| Formula | Symmetry | Method | Result |
|---|---|---|---|
| Np2CeNa3Se6 | C2/m, monoclinic | r2SCAN+rVV10 | VB1–VB2 splitting in the spin channel of the VBM 0.11 eV; depth of the opposite-spin valence-band top below the VBM 1.76 eV |
| CoK3Cs3F8 | C2/m, monoclinic | r2SCAN+U | VB1–VB2 splitting in the spin channel of the VBM 0.03 eV; depth of the opposite-spin valence-band top below the VBM 0.93 eV |
| FeK2F6 | C2/m, monoclinic | r2SCAN+U | VB1–VB2 splitting in the spin channel of the VBM 1.13 eV; depth of the opposite-spin valence-band top below the VBM 1.03 eV |
| Na3PuBr6 | R3 | r2SCAN+rVV10 | VB1–VB2 splitting in the spin channel of the VBM 0.21 eV; depth of the opposite-spin valence-band top below the VBM 1.82 eV |
| W2ZnBa3O9 | C2, monoclinic | r2SCAN+U | VB1–VB2 splitting in the spin channel of the VBM 0.12 eV |
| MnNaK2Cl6 | I4/m, tetragonal | r2SCAN+U+rVV10 | VB1–VB2 splitting in the spin channel of the VBM 0.53 eV; depth of the opposite-spin valence-band top below the VBM 0.61 eV |
| Pu3Na4AsS8 | R-3m, rhombohedral | DFT-r2SCAN | VB1–VB2 splitting in the spin channel of the VBM 0.00 eV; depth of the opposite-spin valence-band top below the VBM 1.43 eV |
| α-triniobium octabromide | - | r2SCAN+rVV10 | VB1–VB2 splitting in the spin channel of the VBM 0.64 eV |
| TcLi5O5 | C2/m, monoclinic | DFT-r2SCAN | VB1–VB2 splitting in the spin channel of the VBM 0.11 eV |
| PtCu2Ho2Ba3O10 | C2/m, monoclinic | DFT-r2SCAN | VB1–VB2 splitting in the spin channel of the VBM 0.10 eV |
| YLiI3 | P2_1/m, monoclinic | r2SCAN+rVV10 | VB1–VB2 splitting in the spin channel of the VBM 0.00 eV |
| AmLaRa2O6 | I4/m, tetragonal | DFT-r2SCAN | VB1–VB2 splitting in the spin channel of the VBM 0.01 eV |
| C10H12CoN6O6 | C2/c, monoclinic | r2SCAN+rVV10 | VB1–VB2 splitting in the spin channel of the VBM 0.00 eV; depth of the opposite-spin valence-band top below the VBM 0.20 eV |
| C10H6Cl6CuN2 | C2/c | r2SCAN+rVV10 | VB1–VB2 splitting in the spin channel of the VBM 0.00 eV |
| V4O5F7 | P1 | r2SCAN+U | VB1–VB2 splitting in the spin channel of the VBM 0.02 eV |
| goethite (FeO(OH)) | Pnma | r2SCAN+U | VB1–VB2 splitting in the spin channel of the VBM 0.07 eV |
| SnFeMgLaO6 | Pc, monoclinic | r2SCAN+U | VB1–VB2 splitting in the spin channel of the VBM 0.00 eV |
| IrCrYO6 | P-31c, trigonal | r2SCAN+U | VB1–VB2 splitting in the spin channel of the VBM 0.01 eV |
| UHo3Cs3S8 | R-3m, rhombohedral | r2SCAN+rVV10 | VB1–VB2 splitting in the spin channel of the VBM 0.06 eV |
| OsLi2KBr8 | P-1, triclinic | r2SCAN+rVV10 | VB1–VB2 splitting in the spin channel of the VBM 0.06 eV |
| CrRbP2SeS6 | C2, monoclinic | r2SCAN+rVV10 | VB1–VB2 splitting in the spin channel of the VBM 0.05 eV |
| Fe2F5·2H2O | C2/c | r2SCAN+U | VB1–VB2 splitting in the spin channel of the VBM 1.64 eV |
| cobalt(III) phosphate | P2_1/c, monoclinic | r2SCAN+U | VB1–VB2 splitting in the spin channel of the VBM 0.00 eV |
| VSnTlI6 | P312, trigonal | r2SCAN+U+rVV10 | VB1–VB2 splitting in the spin channel of the VBM 0.26 eV |